DFT results

At the LAK on r²SCAN geometries level, an In atom (bonded to 5 O; 2.79 Å from the defect) at an O vacancy (charge 0; the missing O was bonded to 3 In; nearest metals In at 1.6 Å, In at 2.2 Å, In at 2.6 Å, In at 2.8 Å and Ga at 3.0 Å) in amorphous ternary oxide containing indium and gallium in a mole ratio of 3 to 1 (remark: such values missed their lab check, which had only other elements; a learned potential made the glass) shows a ¹¹⁵In C_Q of 196 MHz.
According to LAK on r²SCAN geometries, an In atom (bonded to 6 O; 2.70 Å from the defect) at interstitial H (charge -1; as a hydroxyl; nearest metals Ga at 2.4 Å, In at 2.7 Å, In at 2.8 Å, Ga at 2.8 Å and In at 3.0 Å) in amorphous ternary oxide containing indium and gallium in a mole ratio of 2 to 1 (remark: such values missed their lab check, which had only other elements; a learned potential made the glass; it may ionize in a larger cell; metals trap two of the electrons, and in HSE06 such forms are almost never as stable as charge +1) has a ¹¹⁵In C_Q of 291 MHz.
According to HSEsol, a pair made of Ga at the Zn position and the Zn vacancy (GaZn–VZn) in zinc oxide (lowest-energy configuration for each charge state) (remark: not checked against measurements) has a relaxation volume in charge state 0 of 0.9 Å3, a dE_f/dε for biaxial strain in the (001) plane, tension positive, q = 0 of 0 meV/%, a dE_f/dε for uniaxial stress ∥ [100] (ε > 0 in tension, q = 0, min. over orientations) of -5 meV/% and a dE_f/dε for uniaxial stress ∥ [100] (ε > 0 in tension, q = 0, max. over orientations) of 3 meV/%.
According to r²SCAN-D4/SMD//B3LYP-D4, the aqueous cleavage of the Hf-O bond of HfF3-OSi(OH)3 (a cluster model of a silicate of Hf) by H2O2 (keeping its O-O bond) (3 further explicit waters, etchant at 1 mol/L, a path on which the metal first binds the new group) (remark: this method missed its lab check; the change with temperature is unreliable; B3LYP-D4 and ωB97M-V disagree, so the saddle may be misplaced; the metal has fewer neighbors than in many solids, so may react far more easily than its film; the metal may hold too few waters; ωB97M-V's barriers on metals are below measured ones; forms with a further bridge, which can be much lower, were left out) has a log10 of the per-bond transition state theory rate in s⁻¹ at 80 °C in 1 M etchant of 8.3.
At the r²SCAN on r²SCAN+rVV10 geometries level, the reaction Te-O + H2O → Te-OH + H-O of one molecule with one Te-O bond in non-crystalline TeO2 (representative scissile bond of 2.02 Å, attacked Te center 4-fold coordinated by O, departing O 2-fold by Te with a bond angle of 119°) (remark: barely checked against measurements; a learned potential made the glass; probably about 0.2 eV too low, to judge by coupled cluster on molecules; the attacked bond doesn't fully break) shows an energy of the transition state with respect to the separated reactants (free molecule and glass) of 1.10 eV and an activation barrier ΔE‡ referenced to the molecule's most stable precursor state at the bond of 0.84 eV.
According to HSE06, a pair made of B at the Al position and Mg at the Al position (BAl–MgAl) in aluminum nitride (charge +1, spin 1, about Cs symmetry, nucleus: Al with 4 N at 1.86 to 1.90 Å, 1.9 Å from the atom with the most spin, mean of 2 alike) (remark: the isotropic part lacks core polarization) has an a_iso(²⁷Al) of -13.6 MHz and a ²⁷Al anisotropic hyperfine constant b (A∥ = a + 2b) of 0.69 MHz.
At the r2SCAN level, silver interstitial in amorphous GeSe2 (q = +1, mean over supercells) (remark: not checked against measurements; a learned potential made the glass; the guest binds to a flaw of the glass in some cells) shows an activation barrier for moving 10 Å from the ground-state site of 0.62 eV.
At the LAK on r²SCAN geometries level, an O atom (bonded to 2 In and 1 Ga; 3.47 Å from the defect) at an O vacancy (charge 0; the missing O was bonded to 1 In, 1 Ga and 2 Zn; nearest metals Ga at 1.7 Å, Zn at 2.0 Å, In at 2.4 Å, Zn at 2.5 Å and Ga at 3.2 Å) in amorphous In-Ga-Zn oxide (In:Ga:Zn = 3:2:1) (remark: such values missed their lab check; a learned potential made the glass) shows a ¹⁷O QCC (C_Q) of 3.28 MHz.
At the r²SCAN+rVV10 level, a shorted MIM structure with ruthenium-terminated RuAl(001) plates and a (001)-oriented P4mm PbTiO3 insulator (16-cation-plane film, TiO2-terminated at the bottom and PbO-terminated at the top, RuAl (CsCl type) strained to the film in-plane lattice, sharp interfaces, single domain, polarization up, toward the top electrode) (remark: not checked against measurements) shows an average out-of-plane polar off-centering of cations relative to anions in the bulk of 0.41 Å.
According to HSE06 + one-dimensional multiphonon theory, C at the O position (CO) in monoclinic zirconia [P21/c] (on O bonded to 3 Zr at 2.09 Å on average, magnetization 1 μB per cell at charge +1 and 0 μB per cell at charge 0, not the lowest-energy form at charge 0) (remark: one charge is never the lowest (negative U); other routes probably dominate; depends on where the coupling is taken; such values missed their lab check badly, and real capture can be far faster) has a σn (direct multiphonon, 300 K, q = +1) of 2.5e-17 cm², a σn (direct multiphonon, 150 K, q = +1) of 2.6e-17 cm², a σn (direct multiphonon, 450 K, q = +1) of 3.3e-17 cm², a direct multiphonon electron capture coefficient at room temperature for the defect in charge state +1 of 1.7e-10 cm³/s and an Eσ for electron capture near 300 K, initial charge state q = +1 of 0.01 eV.
According to r2SCAN, a pair made of Mg at the In position and Mo at the In position (MgIn–MoIn) in bixbyite indium oxide (lowest-energy configuration for each charge state) (remark: the supercell may bias an open shell's anisotropy; not checked against measurements) has a minimum eigenvalue of the elastic dipole tensor P(q = +1), electron chemical potential at the VBM (positive for a defect that expands the host) of -9.6 eV, a second-largest principal value of the elastic dipole tensor Pij at q = +1 with the Fermi level at the valence band edge (positive sign for expansion) of -8.6 eV and a P1 in the +1 charge state for EF = Ev (elastic dipole principal values ordered P1 ≥ P2 ≥ P3, positive for dilatation of the crystal) of -6.5 eV.
At the PBEsol ΔSCF on r²SCAN+rVV10 geometries level, an N atom (in C9H17N2Zr; bonded to 2 C and Zr; one of 2 alike) of the adsorbed product of the step Si-H* + ZrCp(NMe2)3 → Si-Zr(C5H5)(NMe2)2* + HNMe2 on H:Si0.5Ge0.5(100)-(2×1) with both atoms of every dimer singly H-terminated (θ = 0.82 nm⁻²) (remark: its lab check passed, but had no case like this; one random arrangement of the alloy; the product may have lower forms) shows a N 1s core ionization energy (relative to the vacuum level of the surface with no adsorbate, calibrated using one experimental peak) of 402.84 eV.
At the PBE0-D3(BJ)/SMD//B3LYP-D4 level, HCl + GeH(OH)(SiH3)2 → H2O + GeHCl(SiH3)2 (in water) (pure water as a continuum only, non-dissociated solutes at 1 mol/L) (remark: checked against only a few measurements) shows a free energy of reaction ΔGr (T = 25 °C) of -61.7 kJ/mol.
At the rev-vdW-DF2 level, the reaction Ti(N(CH3)2)2Cl2* + SiCl3* → Ti(N(CH3)2)2Cl* + SiCl4* on Si/Ti-terminated Ti5Si3(0001) (remark: the program warned about an electronic state; the barrier may be far too high, as the path may not begin at the reactant's lowest pose; further bonds break past the saddle) shows a breaking Ti-Cl bond distance at the TS of 3.61 Å, a transition-state Cl–Si distance for the bond being formed of 2.74 Å, a transition-state imaginary-mode wavenumber with immobile slab atoms, sign dropped of 24 cm-1, a q_ads(TS), net Bader charge of -1.51 e and a zero-point energy correction to the forward activation energy of -0.10 eV.
According to DD-PBE0 on HSE06 geometries, Y at the Ge position (YGe) in rutile germanium dioxide (spin-1/2 center with charge 0, near-Cs symmetry) has a total germanium spin population of -0.02 electrons, a total oxygen spin population of 1.03 electrons and a total yttrium spin population of -0.01 electrons.
According to LAK on r²SCAN geometries, a Zn atom (neighbours O at 1.97, 1.98 and 2.00 Å; nearest metal Zn at 2.81 Å; 1.9 Å from the defect) at an O vacancy with one H 2.0 Å away (charge 0; as H on metal; the missing O was bonded to 4 Zn; the metals nearest to the vacant site are Zn at 1.9 Å, Zn at 1.9 Å, Zn at 2.3 Å, Zn at 2.4 Å and Zn at 3.4 Å) in amorphous ternary oxide containing indium and zinc in a mole ratio of 1 to 5 (remark: not checked against measurements; a learned potential made the glass; it may ionize in a larger cell; the isotropic part lacks core polarization; this form is never the stable one in HSE06) has an isotropic ⁶⁷Zn hyperfine coupling constant of 202 MHz, a zinc-67 principal hyperfine parameter A of smallest magnitude of 193 MHz, a principal ⁶⁷Zn hyperfine coupling constant of intermediate magnitude of 194 MHz and a ⁶⁷Zn hyperfine principal value (largest in magnitude) of 219 MHz.
According to rev-vdW-DF2, the reaction MoO2(acac)2* + O* → MoO2(acac)* + CH3C(O)2CHC(CH3)O* on Mo(111) (acac: acetylacetonate) (remark: the saddle is only one stage's, and another may be higher; the barrier may be too low, as DFT didn't follow the whole path; DFT didn't follow the whole path) has a zero-point energy correction to the forward activation energy of 0.04 eV.
At the HSE06 level, a pair made of Hf at the Si position and Zr at the Si position (HfSi–ZrSi) in low quartz (silica) (charge +1, spin 1/2, about C1 symmetry, nucleus: O with 1 Si at 1.62 Å and 1 Zr at 1.90 Å, 2.52 Å from the atom with the most spin) shows an oxygen-17 hyperfine interaction tensor eigenvalue closest to zero of 0.98 MHz, a ¹⁷O principal hyperfine coupling constant (middle by magnitude) of 1.39 MHz, a principal component of A(¹⁷O) with the largest absolute value of -21.5 MHz and a core-polarisation term of the isotropic ¹⁷O HFCC of 6.05 MHz.
According to PBE0-D3(BJ) on r²SCAN+rVV10 geometries, the reaction Si-O + NH3 → Si-NH2 + H-O of one molecule with one Si-O bond in non-crystalline Y2Si2O7 (at one 1.61 Å bond between the attacked Si (bonded to 4 O) and the leaving O (bonded to 1 Si and 2 Y, at 120° and 130° to the bond), selected for its low transition state) (remark: a learned potential made the glass) has a theoretical Eg(Γ) before the molecule arrives of 6.71 eV and a theoretical reactant-state energy gap of the cell at the Gamma point (molecule alongside) of 6.74 eV.
According to r2SCAN, a Ga atom (bonded to 5 O; to 4 O without the defect; 2.48 Å from the defect) at interstitial H (charge +1; as a hydroxyl; nearest metals Ga at 2.4 Å, Ga at 2.5 Å, Ga at 2.8 Å, Ga at 3.0 Å and Ga at 3.1 Å) in amorphous Ga2O3 (a-Ga2O3) (remark: not checked against measurements; a learned potential made the glass; includes a lasting rearrangement of the glass; without the cell's charged background, about 0.2 eV higher per unit of positive charge; with the core hole its sign may differ) has a Ga 1s binding energy shift without final-state effects, relative to the Ga average in the defect-free film of 0.29 eV and a defect-induced initial-state shift in the Ga 1s binding energy of the same atom of 0.15 eV.
According to RPBE//r²SCAN+rVV10, the ligand transfer Cl* + Si(CH3)3(NMe2) → NMe2* + SiCl(CH3)3, which hands NMe2 to a top Cu atom (originally bonded to 3 Cl) on CuCl (110) surface (cell area 1.60 nm²) (remark: not checked against measurements; the whole slab distorted, so it may not be the real surface) has a ΔE_ads before reaction (negative if bound) of 0.47 eV, a reaction energy from the separated reactants to the adsorbed products, before desorption of 1.21 eV and an overall reaction energy for the lowest-energy surface structure found, separated reactants to separated products of 0.33 eV.
According to RPBE on rescaled rev-vdW-DF2 geometries, inward C transport at the CsCl-type RuSi(110) surface terminated by both Ru and Si (1.4 C/nm², most stable site at depth ≤ 2.15 Å → most stable site at 2.15–4.3 Å depth) (remark: not checked against measurements; not the effective barrier, as the route passes a lower minimum that would trap the atom) has a saddle-point energy relative to the initial site, ZPE not included of 1.93 eV.
At the PBEsol on r²SCAN geometries level, rhenium interstitial in amorphous Ru37Ta37N26 (seeded in the largest open-volume sites and relaxed, site-averaged) (remark: not checked against measurements; a learned potential made the glass) shows an insertion energy relative to bulk Re of 1.43 eV.
According to HSE06 on r²SCAN+rVV10 geometries, Ga-substituted m-phase ZrO2 (P21/c) with a Ga cation fraction of 6.25% and a compensating O-vacancy fraction of 1.56% (epitaxial constraint: polar phase (111), biaxial strain +1%, orientation of lowest energy for this phase, 1 SQS, Zr30Ga2O63) (remark: not checked against measurements) has a shift of the highest occupied level from its position in the polar Pca2_1 film, using anion alignment of -0.13 eV and a CBM relative to the polar Pca21 film's CBM, anion-aligned of -0.09 eV.
According to HSE06 on r²SCAN geometries, iridium interstitial in amorphous Na2Si2O5 (mean of per-cell minimum-energy sites) (remark: not checked against measurements; a learned potential made the glass) has a (+3/+2) triple donor level above the valence band of 1.26 eV, a (+2/+1) double donor level above the valence band of 3.02 eV, a (+1/0) donor level above the valence band of 3.51 eV and a (0/-1) acceptor level above the valence band of 3.82 eV.
According to r²SCAN+rVV10, a C atom (bonded to H, N and C; one of 2 alike) of intact adsorbed pyridine on pristine GaN(10-10) (θ = 1.01 nm⁻²) has a bond length d(C-H) of 1.09 Å, a bond length d(C-N) of 1.34 Å, a C–C bond length of 1.38 Å and a vertical distance above the highest heavy atom of the adsorbate-free surface of 2.5 Å.
According to harmonic transition-state theory on RPBE//rev-vdW-DF2, the reaction Co(CO)4* → Co(CO)3* + CO* on Si-terminated CoSi2(111) precovered with 8.1 H per nm² (1.12 nm² cell) (remark: the layer has a lower arrangement that the search missed; may be too fast, as any rise to the separated fragments isn't counted) has a log10 of the forward rate constant in s⁻¹ at 200 °C of 7.9, a log10 of the forward rate constant in s⁻¹ at 300 °C of 8.8, a log10 of the forward rate constant in s⁻¹ at 400 °C of 9.5 and a log10 γ (reaction probability per gas-phase collision with the surface, no blocking by the layer, 300 °C) of -6.8.
According to r2SCAN, the screw-oriented perfect dislocation in indium phosphide [F-43m] (Burgers vector 1/2⟨110⟩, line along ⟨110⟩, core structure: glide set, reconstructed with a double period, dipole array with cores 20 Å apart) (remark: not checked against measurements) has a dislocation core energy with the core cutoff radius set to b of 0.361 eV/Å, a total dislocation energy per unit length, core plus elastic of 0.667 eV/Å, an elastic energy prefactor Kb²/(4π) of the dislocation line of 0.277 eV/Å and a ΔV/L of the dislocation of 1.7 Å³/Å.
At the PBEsol ΔSCF on r²SCAN+rVV10 geometries level, an O atom (bonded to Ru, and to Ga of the surface; one of 2 alike) of intact adsorbed RuO4 on pristine GaAs(110) (θ = 0.74 nm⁻²) (remark: its lab check passed, but had no case like this; partly dissociated, with a bond stretched by over 18%; a bond of the surface opens) shows an O 1s core ionization energy (relative to the vacuum level of the surface with no adsorbate, calibrated using one experimental peak) of 534.56 eV.
At the r²SCAN+rVV10 level, a single Os adatom on Au(100) (remark: the adatom is metastable, as it's lower once it enters or rearranges the surface) shows a shortest interatomic distance to Au at the equilibrium adsorption site (lowest in energy) of 2.59 Å, a Δz from the clean surface's topmost atom, at the most stable binding site of 1.10 Å, a Bader charge at the most stable site of 0.34 e and an absolute Hirshfeld spin moment of the adatom at its most stable site of 2.64 Bohr magnetons.
According to HSE06, a Ga dangling bond (backed by three As) near the interface of Al2O3 on In0.5Ga0.5As(110) (1.2 Å into the In0.5Ga0.5As from interface 1, the upper (110) face of In0.5Ga0.5As against Al2O3, total charge 0, reaction: Ga• + H2 → Ga-H + H) (remark: one path at one site in one model; the released atom ends up bonded, not free; not checked against measurements) has an initial-state energy on the reaction path, measured from the bare neutral dangling bond and isolated H2 of 0.26 eV and a ΔETS vs. DB⁰ + H2(g) of 0.94 eV.
According to rev-vdW-DF2, Si2H6* → 2 SiH3* on mixed Ni/Si-terminated NiSi(111) with 1.7 CH2CHCH2/nm² preadsorbed (A = 1.16 nm²) (remark: the saddle has no imaginary mode on a rigid slab; the surface itself rearranges; an earlier saddle may be higher) has a d(Si–Si) at the saddle point for the bond being cleaved of 3.28 Å, a q_ads(TS), net Bader charge of -0.17 e and a zero-point energy correction to the forward activation energy of 0.00 eV.